Calculated properties

Compound  System  Theory  Remark  E<sub>B</sub>(Cu 2p3/2) (E<sub>F</sub> = 0, calibrated to one experimental line) [eV]  Cu 2p3/2 relative binding energy (substrate line set to zero) [eV]  Initial-state Cu 2p3/2 chemical shift referenced to the substrate signal [eV]  Core-hole screening contribution to the Cu 2p3/2 BE shift relative to the substrate signal [eV]
uncovered (100) face of copper  surface Cu atom (bonded to 8 Cu, and to Cl and Zr of the adsorbate; 0.1 Å above the adsorbate-free surface's top heavy atom; one of 4 alike) beside intact adsorbed ZrCl4, coverage 0.99 × 10¹⁴ cm⁻²  r2SCAN ΔSCF on r2SCAN+rVV10 geometries  its lab check passed, but had no case like this  932.51  -0.29  -0.44  0.15